Simulation summary

Ti3Hf3Ge2B (space group No. 189) by DFT (r2SCAN) → energy of formation -0.7 eV/atom